First-principles data

a missing oxygen atom with 2 added hydrogen atoms near the Si(001)/HfSiO4 interface (depth 0.4 Å into a-HfSiO4 above interface 1, the upper Si(001) face) was studied in HISS (remark: one site in one model; a lower structure may be missing; its depth differs with its charge; not checked against measurements), where its binding energy of 2 H relative to free atoms (positive = bound), in charge state +2 before and after equals 5.68 eV and its energy gained on binding 2 isolated hydrogen atoms, Fermi level at the VBM of Si equals 5.68 eV. Within ωB97M-V/SMD//B3LYP-D4, transition state 1 in the aqueous-phase Ge–O scission of the SiGe model cluster GeH(SiH3)2-OH by HCl (3 further explicit waters, etchant at 1 mol/L, its parts already together, associative path; at this point: Ge-Cl forms and 2 H transfers) is found to have a Wiberg bond order between the central Ge and the leaving O of 0.60, a central Ge atomic charge (IAO) of 0.43 e, a leaving-oxygen IAO charge of -0.85 e and a forming-bond Ge–Cl Wiberg index of 0.15. A defect pair of Zn incorporated on the Ga sublattice and F incorporated on the N sublattice in GaN (charge 0, spin 1/2, about C1 symmetry, nucleus: N with 4 Ga at 1.94 to 1.96 Å, 1.96 Å from the atom with the most spin, the higher in isotropic coupling's size of 2 such) was studied in hybrid DFT (HSE06) (remark: this charge is never the stable one), where its isotropic ¹⁴N hfcc equals 29.4 MHz, its ¹⁴N dipolar HFCC A_dip (A∥ = A_iso + 2A_dip) equals 2.84 MHz, its ¹⁴N nuclear quadrupole coupling constant equals -0.08 MHz, its spin density integrated over the atom's Voronoi cell equals 0.065 electrons, its site-projected net spin of s character (PAW sphere) equals 0.010 electrons and its net p-electron spin within the atom's projector augmented-wave sphere equals 0.037 electrons. Within HSE06-D3(BJ)//r2SCAN+rVV10, the reaction GaCl3(g) → GaCl2* + Cl* (dissociative adsorption; GaCl2 goes to the As atom and Cl to the Al atom) at two bonded surface atoms (bare Al and bare As) on AlAs(110) (clean surface) (slab area 1.36 nm² per cell) (remark: r2SCAN+rVV10 missed its lab check on barriers; other bonds change too; the saddle may be that of another motion) is found to have a ΔE‡_rev of 0.25 eV.